Relaxed structures from a DFT study of the reaction TiCpCl3* → TiCl3* + (Cp)* on Si-terminated C54-TiSi2(111) precovered with 3.7 N(CH3)2 per nm²

They can include metastable forms and reference structures, such as a clean host or a free molecule. Learned potentials proposed many of the starting structures, and made any amorphous part.

A slab (C10H30N5Si48Ti24), relaxed in rev-vdW-DF2 with the first 30 atoms held:
117
Lattice="11.8869 0 0 -3.2621 11.4608 0 0 0 27.5" pbc="T T F"
Si 0.07 2.651 6
Si 6.014 2.651 6
Si 2.945 6.471 6
Si 8.889 6.471 6
Si -0.123 10.292 6
Si 5.82 10.292 6
Si 3.042 1.896 6.934
Si 8.986 1.896 6.934
Si -0.026 5.716 6.934
Si 5.917 5.716 6.934
Si 2.849 9.536 6.934
Si 8.792 9.536 6.934
Ti 5.072 0.384 7.256
Ti 11.016 0.384 7.256
Ti 2.004 4.204 7.256
Ti 7.947 4.204 7.256
Ti -1.065 8.024 7.256
Ti 4.879 8.024 7.256
Ti -0.968 3.448 8.19
Ti 4.975 3.448 8.19
Ti 1.907 7.269 8.19
Ti 7.85 7.269 8.19
Ti -1.162 11.089 8.19
Ti 4.782 11.089 8.19
Si 1.062 1.936 8.512
Si 7.005 1.936 8.512
Si 3.937 5.757 8.512
Si 9.88 5.757 8.512
Si 0.868 9.577 8.512
Si 6.812 9.577 8.512
Si 4.035 1.192 9.422
Si 0.892 4.998 9.436
Si 6.873 5.019 9.445
Si -2.155 8.847 9.444
Si 3.813 8.822 9.431
Si 9.948 1.202 9.457
Si 8.889 3.446 9.728
Si 2.911 3.461 9.708
Si -0.136 7.278 9.697
Si 5.798 7.263 9.735
Si 2.737 11.072 9.704
Si 8.675 11.1 9.761
Si 5.913 2.713 10.567
Si 2.839 6.498 10.553
Si 8.753 6.527 10.565
Si 5.699 10.366 10.562
Si -0.022 2.707 10.798
Si -0.156 10.301 10.812
Ti 2.037 1.196 10.962
Ti 1.858 8.768 11.049
Ti 7.914 1.183 11.115
Ti -1.098 5.045 11.095
Ti 4.877 5.002 11.123
Ti 7.722 8.825 11.104
Ti 5 0.4 11.88
Ti 7.825 4.198 11.89
Ti -1.17 8.004 11.854
Ti 10.873 0.399 12.011
Ti 1.884 4.113 12.03
Ti 4.767 7.992 11.994
Si 4.005 2.682 12.123
Si 9.854 2.741 12.165
Si 0.867 6.539 12.186
Si 6.856 6.521 12.205
Si -2.227 10.311 12.209
Si 3.725 10.353 12.209
Si 3.171 6.154 12.896
Si 6.039 9.975 12.907
Si 6.287 2.449 13.15
Si 9.134 6.328 13.112
Si 0.929 1.646 13.227
Si 2.822 0.065 13.272
N 1.305 3.298 14.054
H -0.694 4.049 14.069
N 3.908 7.3 14.096
N 6.847 11.009 14.136
H 2.25 8.632 14.174
H 8.544 0.966 14.332
H 5.425 5.886 14.543
H 8.291 9.479 14.468
H 3.271 2.674 14.619
H -0.588 7.389 14.556
C 0.173 3.96 14.736
N 9.38 6.554 14.843
C 3.028 8.224 14.833
C 9.328 0.497 14.939
N 6.382 2.246 14.892
H 4.975 0.686 15.03
C 2.404 3.198 15.042
H 0.477 4.976 15.043
C 4.874 6.7 15.034
C 7.803 10.301 15.01
H 7.902 3.684 15.051
H 3.622 9.066 15.229
H 9.997 1.286 15.326
H 2.727 4.213 15.335
C -1.362 7.299 15.34
H 7.5 5.844 15.432
H 5.597 7.466 15.365
H 8.585 11.002 15.351
H -0.126 3.392 15.638
C 5.644 1.275 15.675
C 7.249 3.08 15.699
H 2.544 7.703 15.681
H -1.64 8.323 15.661
H 5.593 11.443 15.799
H 2.067 2.654 15.945
H 4.355 6.294 15.924
C 8.379 6.333 15.866
H 7.277 9.887 15.892
H 6.333 0.573 16.188
H -0.904 6.786 16.209
H 8.054 7.288 16.326
H 7.893 2.465 16.358
H 6.668 3.763 16.352
H 5.032 1.768 16.457
H 8.771 5.69 16.679
